[HISS] Ti on Si's site with added H near the interface of nitrided SiO2 on the polar faces of 4H-SiC, 3.1 Å into the 4H-SiC from interface 1, the Si face, (0001), of 4H-SiC against nitrided SiO2 (remark: one site in one model; its depth differs with its charge; not checked against measurements): binding energy (positive if bound) relative to a free H atom (charge 0 before and after) = 1.89 eV, binding energy (positive if bound) relative to a free H atom (charge -1 before and after) = 2.85 eV, binding energy (positive if bound) relative to a free H atom (Fermi level at the VBM of 4H-SiC) = 3.80 eV, binding energy (positive if bound) relative to a free H atom (Fermi level at mid-gap of 4H-SiC) = 1.96 eV, binding energy (positive if bound) relative to a free H atom (Fermi level at the CBM of 4H-SiC) = 3.39 eV
[HSE06-D3(BJ)//r2SCAN+rVV10] otherwise uncovered silicon (001) surface with 2×1 periodicity, reaction SiH2Cl* → SiHCl* + H* (decomposition of an adsorbed fragment; the group's H moves to a surface Si atom that is three or more bonds from its site, and its Si atom bonds to a surface Si atom that is two bonds from its site) at the two atoms of one dimer (Si-SiH2Cl and Si-Cl), 2.36 nm² simulation cell (remark: not checked against measurements; a bare dimer is flat rather than buckled in some state; the reference surface relaxed to a lower form): reaction energy = -0.48 eV
[r2SCAN on r2SCAN+rVV10 geometries] (100)-oriented Si0.5Ge0.5 with a bare surface (tilted dimers, p(2×2) superstructure), Sn atom (in C6H18N3Sn; bonded to 3 N, and to Ge of the surface) of reacted Sn(NMe2)4 (split into C6H18N3Sn (on Ge and Si) and C2H6N (on Si)), coverage = 0.82/nm2 (remark: one random arrangement of the alloy; other products may be lower): Bader charge of Sn (ground state) = 1.47 e, Bader charge of Sn (with the core hole, counting its charge) = 1.57 e, adsorbate's gain of Bader electrons with the core hole (which overstates the charge transfer) = 0.49
[ωB97M-V/SMD//B3LYP-D4] the aqueous cleavage of the Si-O bond of SiF3-OSi(OH)3 (a cluster model of SiO2) by HF, no further explicit waters, etchant at 1 mol/L, associative path (remark: this method missed its lab check): Gibbs energy of the reactant complex relative to the separated reactants (25 °C) = 10.1 kJ/mol, Gibbs energy of the first transition state relative to the separated reactants (Si-F forms and H transfer, 25 °C) = 101.8 kJ/mol, Gibbs energy of the intermediate relative to the separated reactants (adduct, 25 °C) = 15.4 kJ/mol, Gibbs energy of the product complex relative to the separated reactants (25 °C) = 15.8 kJ/mol
[HSE06] cubic CaF2 in Fm-3m, Ca-site La, total spin moment of 0 μB in the +1 charge state and 1 μB in the 0 charge state (remark: from an extrapolated curve; such barriers missed their lab check, and real ones can be far lower): classical capture barrier from the configuration-coordinate curves (electron capture at charge +1) = 0.07 eV, Marcus capture barrier (electron capture at charge +1) = 0.08 eV
[ωB97M-V//ωB97X-D3(BJ)] the gas-phase ligand exchange MoHCp(CO)3 + AlCl3 → MoHCl(CO)3 + AlCpCl2 (remark: not checked against measurements): reaction enthalpy at 298 K = 192.8 kJ/mol, Gibbs energy of reaction at 100 °C and 1 bar = 177.8 kJ/mol, Gibbs energy of reaction at 200 °C and 1 bar = 174.0 kJ/mol, Gibbs energy of reaction at 300 °C and 1 bar = 170.2 kJ/mol, Gibbs energy of reaction at 400 °C and 1 bar = 166.4 kJ/mol
[r2SCAN+rVV10] amorphous Al2O3 with 7.2 OH groups/nm², O atom (bonded to C and Si; one of 2 alike) of intact adsorbed (3-aminopropyl)triethoxysilane, coverage = 0.45/nm2 (remark: one small patch, and a learned potential made the glass; the surface is metastable, as it has a lower form): bond length O-C = 1.43 Å, bond length O-Si = 1.62 Å, height above the adsorbate-free surface's top heavy atom = 2.1 Å
[HSE06 on r2SCAN+rVV10 geometries] tetragonal (P42/nmc) Hf0.5Zr0.5O2 with La on 12.5% of the cation sites and W on 6.25% of the cation sites, stress-free, one quasi-random Hf13Zr13La4W2O64 cell (remark: the same calculation in r2SCAN+rVV10 missed its lab check; the tetragonal cell is distorted, and is tetragonal only on average): energy relative to the polar Pca21 phase = -43.4 meV per formula unit
[DD-RSH-CAM] rhombohedral YOF, Y-site Nb (remark: a further charge may be stable): highest stable charge = 2 e
[RPBE-D3//r2SCAN+rVV10] WF6 on the clean zb-ZnS(110) surface, adsorbed without dissociation, 0.82/nm² (remark: the same calculation in r2SCAN+rVV10 missed its lab check): adsorption energy (negative if bound) = -0.02 eV
[LAK on r2SCAN geometries] In-Ga-Zn oxide (amorphous, 1:2:1 metal atomic ratio), Ga atom (bonded to 4 O; to 5 O without the defect; 2.38 Å from the defect) at interstitial H (charge +1; as a hydroxyl; nearest metals Zn at 2.4 Å, Ga at 2.4 Å, In at 2.6 Å, In at 2.6 Å and In at 2.7 Å) (remark: such values missed their lab check; a learned potential made the glass): quadrupole coupling C_Q of ⁷¹Ga = 16.3 MHz
[harmonic transition-state theory on optB88-vdW//rev-vdW-DF2] IrCl(CO)3* dissociation to Ir(CO)3* + Cl* on B/Ir(111) with 21.3 B atoms/nm², periodic surface cell of 1.03 square nanometres (remark: the same calculation in rev-vdW-DF2 missed its lab check on clean surfaces' barriers; the surface itself rearranges; the layer rearranges into a higher form than its reference, and a lower one may exist; the search may have missed a lower arrangement of the layer; no saddle, as the path falls straight to the products; may be too fast, as any rise to the separated fragments isn't counted): log10 of the reaction probability per collision from the gas (300 °C) = 0.0